Calculated properties

When Sc2FeRuCo4C2 in I4/mmm, no. 139 is calculated with LAK, the net spin moment is 0.6 μ_B/atom.
We ran HSE06+D3(BJ) on a sheet of Hf3VS4Se4 in Pm (1 layer) (remark: doubtful: it includes the strain energy of another functional's geometry) and found that its ΔH_f is -1.4 eV per atom.
When Y2AsTe in C2/m is calculated with r2SCAN+D3(BJ)-ATM+SOC, the calculated energy band gap is 0.0 eV.
When K2OsBr6 in C2/m, no. 12 is calculated with vdW-DF-C09 (remark: doubtful: it includes the strain energy of another functional's geometry), the ΔH_f is -1.3 eV per atom.
We ran hybrid DFT (HSE06) on RbInP in C2/m and found that its calculated largest E_g near the Fermi energy is 1.119 eV and its calculated electronic gap between occupied and empty levels is 1.119 eV.
When Sr2CaIn2As4 in C2/m, no. 12 is calculated with HISS, the calculated energy band gap is 0.8 eV.
We ran DFT-PBEsol on NiSnSb in Pmn2_1, no. 31 and found that its mean density of states in a window of roughly ±0.2 eV centred on E_F is 0.313 states/eV per atom.
We ran DD-r2SCANH on substitutional Nb on the Mg site in wurtzite MgTe in P6_3mc, no. 186 (substitution level 1/24) and found that its calculated electronic gap between occupied and empty levels is 1.939 eV, its net spin magnetic moment per cell is 3 μ_B and its highest spin moment of any atom is 2.061 μ_B.
We ran hybrid DFT (HSE06) on Zr3RuFe2 in P4/mmm and found that its net spin moment is 0.3 μ_B/atom.
When Ti8Co3Ni in C2/m is calculated with MACE-MPA-0 (machine-learned potential), the ΔH_f is -0.3 eV per atom.
We ran hybrid DFT (HSE06) on Nb3Co4Ag in C2/m, no. 12 and found that its calculated energy band gap is 0.0 eV.
We ran DFT-PBEsol on substitutional Se on the S site (next to 2 Cd and 2 Zn) in CdZn2S3 in P31m, no. 157 (substitution level 1/18) and found that its calculated largest E_g near the Fermi energy is 1.512 eV and its calculated electronic gap between occupied and empty levels is 1.512 eV.
When the (010) surface of InGaAl3Sb5 in Imm2 (4.4 Å film) is calculated with DFT-PBEsol, the surface formation energy is 0.5 J m⁻².
We ran r2SCAN+D3(BJ) on a nanosheet of SnPtO4 in C2/m, no. 12 (3-layer) and found that its hole effective mass m_h* harmonically averaged over directions is 2.435 m_0.
When a (11-20) slab of CaPtAl2 in R3m, no. 160 (film thickness 6.5 Å) is calculated with hybrid DFT (HSE06), the mean density of states in a window of roughly ±0.2 eV centred on E_F is 0.499 states/eV per atom.
When a neutral Sr self-interstitial in Sr2CaAg2Al7 in C2/m, no. 12 (36-atom supercell) is calculated with PBEsol+D3(BJ), the mean density of states in a window of roughly ±0.4 eV centred on E_F is 0.399 states/eV per atom.